Computed values

At the r²SCAN level, interstitial H near the SiO2/GaN(1-100) interface (3.3 Å into the amorphous SiO2 from interface 1, bonded to 1 O at charge +1, bonded to 1 Si at charge -1) (remark: one site in one model; one charge is only metastable; its depth differs with its charge; the same calculation in HSE06 missed its lab check) shows a +1/0 CTL relative to the GaN VBM of 4.16 eV and a +1/-1 CTL relative to the GaN VBM of 2.57 eV.